Simulation summary

[r2SCAN+SOC] ordered Si₀.₅Ge₀.₅ in No. 186: calculated band gap = 0.68 eV [experimental value: Si0.5Ge0.5 (alloy, amorphous): optical gap 1.43 eV (film, hydrogenated a-Si,Ge:H, about 50 at.% Ge, magnetron sputtered, Tauc plot)]